crystal  space group  theory  remark  result
Sr₂HfGeO₆  I4/m  DFT-r2SCAN  -  formation energy -3.08 eV atom⁻¹
Ba₂₃ZnSb₈(BO₃)₈  P3m1  HSEsol  -  calculated band gap with SOC 1.49 eV; mass per unit volume 5.06 g/cm3; energy relative to competing phases 21 meV per atom
Bi₁₂Te₁₇  C2/m  r2SCAN+rVV10  without spin-orbit coupling  calculated band gap 0.09 eV
CaYO(BO3)  Pnma  DFT-r2SCAN  -  bulk modulus K 102 GPa